Computed values

CsRb2LiF4 in Imm2 by DFT-PBEsol => bulk modulus 29 GPa
InAlPBi in Pmc2_1 by DFT-PBEsol => bulk modulus 54 GPa
BeZnSi2Sb4 in I-4 by PET-OMat-S (machine-learned potential) => bulk modulus 55 GPa
VPd in P4/mmm by MACE-MPA-0 (machine-learned potential) => bulk modulus 179 GPa